Simulation summary

crystal & symmetry & system & method & strain averaged over the two transverse directions [%] \\
\hline
LaNiLi & #189 & uniaxial [0001] strain of -2.4% & DFT (PBE) & 0.985 \\
BaGa$_2$H$_2$ & #164 & uniaxial [0001] strain of -3% & DFT (r2SCAN) & 0.454 \\
lead titanium oxide & #160 & uniaxial [0001] strain of +1% & DFT (PBEsol) & -0.162 \\
HfMoN$_2$ & #187 & uniaxial [1$\bar{1}$00] strain of +1.6% & DFT (PBEsol) & -0.656 \\
EuAl$_2$Si$_2$ & #164 & uniaxial [0001] strain of +1% & DFT (PBE) & -0.192 \\
delafossite YCuO$_2$ & #166 & uniaxial [0001] strain of +1% & DFT (PBEsol) & -0.362 \\
Co$_3$Pt$_2$Cu$_3$ & #115 & uniaxial [001] strain of +0.75% & DFT (PBEsol) & -0.300 \\
WFeCu$_2$Sb$_2$ & #99 & uniaxial [110] strain of +1.5% & DFT (PBEsol) & -0.350 \\
CoAgAl & #107 & uniaxial [001] strain of -0.8% & DFT (PBE) & 0.299 \\
WCo3PtNi3 & P-4m2 & -1% uniaxial strain along [110] & DFT (r2SCAN) & 0.258 \\
CSi3 & P3m1 & +2.4% uniaxial strain along [0001] & DFT (PBEsol) & -1.145 \\
VSiC$_2$ & #186 & uniaxial [1$\bar{1}$00] strain of -2.25% & DFT (r2SCAN) & 0.526 \\
alpha-trilithium nitride & - & uniaxial [0001] strain of -0.5% & DFT (PBEsol) & 0.022 \\
HfTiMo2CN3 & P3m1 & +3.6% uniaxial strain along [1-100] & DFT (PBE) & -0.911 \\
hexagonal boron nitride & - & uniaxial [1$\bar{1}$00] strain of +1.5% & rev-vdW-DF2 & -0.126 \\
ordered Hg$_{0.5}$Zn$_{0.5}$Se & #156 & uniaxial [1$\bar{1}$00] strain of +2.4% & DFT (PBEsol) & -0.828 \\